Calculated properties

HSE06-D3(BJ)//r2SCAN+rVV10 with a ωB97M-V cluster correction gives the etch step (*Ge)2(*GeBr)GeBr + HCl(g) → (*Ge)2GeBrCl + *GeHBr (HCl breaking the Ge-Ge dimer bond) on bromine-passivated Ge(100)-2×1 surface with one bromine atom on each dimer atom (A_cell = 1.28 nm²) (remark: r2SCAN+rVV10 missed its lab check on barriers) an activation energy from the adsorbed state of 2.14 eV, a ΔETS vs. isolated reactants of 1.98 eV and a reverse activation barrier of 1.51 eV.